{"compound": "D023 ZrAl3", "space_group": "I4/mmm", "system": "(101) surface, ending in half a plane of Al over Al, Al and Zr", "lab value": "ZrAl3 (phase not stated): work function = 3.31 eV (1400 K, approximate)", "method": "r2SCAN", "work function φ [eV]": 4.44}
{"compound": "monoclinic Na3Mn2SbO6", "space_group": "C2/m, no. 12", "system": "(131) slab, O-terminated, with Na3Mn2SbO4 beneath", "method": "r2SCAN+U", "Mn magnetic moment (topmost sites, within atomic spheres) [Bohr magnetons]": 4.05}
{"compound": "AlxMn1−xSb (x = 0.633)", "space_group": "F-43m, no. 216", "system": "random mixed crystal", "method": "r2SCAN+rVV10", "cell volume per atom [Å3/atom]": 29.3}
{"compound": "cubic Ba2TmNbO6", "space_group": "Fm-3m, no. 225", "system": "(111) slab, terminated by half a layer of Tm, with BaO3 beneath", "method": "r2SCAN", "outward relaxation of surface Tm atoms relative to the slab center [Å]": -0.20}
{"compound": "γ-BiBO", "system": "O_i center", "method": "r2SCAN with HSE06 band edges", "remark": "further charges may be stable", "number of unpaired spins in charge state +1": 1, "number of unpaired spins in charge state 0": 0.00, "number of unpaired spins in charge state -2": 0.00}
{"compound": "tetragonal Ti2Ni2AlBi", "space_group": "I-42d, no. 122", "system": "V_Al center", "method": "r2SCAN with HSE06 band edges", "number of unpaired spins in charge state +3": 0.00, "number of unpaired spins in charge state +2": 1}
{"compound": "La6PS5", "space_group": "C2/m", "system": "(131) surface, ending in La6PS5 over La6PS5", "method": "r2SCAN+rVV10", "outward relaxation of surface La atoms relative to the slab center [Å]": -0.14, "outward relaxation of surface S atoms relative to the slab center [Å]": 0.08, "outward relaxation of surface P atoms relative to the slab center [Å]": 0.07}
{"compound": "Li2MgSi", "space_group": "P-43m", "system": "B on Si's site, in the growth that favours it most", "method": "r2SCAN with HSE06 band edges", "formation energy ΔEf with the Fermi level at the center of the bandgap [eV]": 1.82}
{"compound": "Ta4WMn", "space_group": "P4/mmm", "system": "(100) surface, ending in half a plane of Ta2Mn over Ta2W", "method": "r2SCAN", "azimuthally averaged tensile surface stress [N/m]": 2.3}
{"compound": "hexagonal AcCl3 (actinium trichloride)", "space_group": "P63/m, no. 176", "system": "(10-10) slab, Cl-terminated, with Cl and Ac beneath, from the bulk band edges", "method": "r2SCAN+rVV10", "electron affinity (EA) [eV]": 2.59}
{"compound": "Ba4Ir3O10", "space_group": "P21/c", "system": "neutral Ba vacancy, site 4e at 0.08 0.14 0.54, Ba-rich", "method": "r2SCAN", "energy of formation with atoms fixed at their unrelaxed positions [eV]": 7.02, "total magnetic moment change ΔM [Bohr magnetons]": 1.9}
{"compound": "trigonal In2TeO6 (indium tellurate)", "space_group": "P321, no. 150", "system": "C_O center, site 6g at 0.09 0.21 0.22", "method": "HSE06", "remark": "further charges may be stable", "trap level Et − Ev (4+/2+) [eV]": 2.52, "trap depth Ec − Et (4+/2+) [eV]": 0.57, "trap level Et − Ev (2+/0) [eV]": 2.72, "trap depth Ec − Et (2+/0) [eV]": 0.36}